| crystal | space group | system | functional | remark | result |
|---|---|---|---|---|---|
| TiTa₂V₂C₃ | R3̄m | - | r2SCAN meta-GGA | - | bulk elastic modulus 251 GPa |
| β-Ga₂O₃/β-Al₁.₂₅In₀.₂₅Ga₀.₅O₃ heterojunction, strained to β-Ga₂O₃ (010) | - | - | a dielectric-dependent hybrid + SOC | this method failed a lab check: barrier for holes | barrier height for holes going from β-Ga₂O₃ to β-Al₁.₂₅In₀.₂₅Ga₀.₅O₃ 0.127 eV |
| P63/mmc La(0001) on Pmc21 AlGaN2(010) [wurtzite (10-10)] | - | - | r2SCAN+rVV10 with HSE06 band edges | this method failed a lab check: a barrier's change between two metals on one substrate | electron Schottky barrier 1.75 eV; hole Schottky barrier 2.64 eV |
| TaW₂B₆ | R3̄m | (101̄7) surface | r2SCAN meta-GGA | - | work function 4.7 eV |